DFT results

Compound; Symmetry; System; Theory; IE (semilocal DFT) [eV]; EA (semi-local DFT) [eV]
layered trirutile LiNbMoO6; -; (0 0 1) surface plane; r²SCAN+rVV10; 6.47; 4.01
orthorhombic SiBAsO6; P212121, #19; (1 0 0) surface plane, against: CdTe; r²SCAN+rVV10; 10.08; 4.69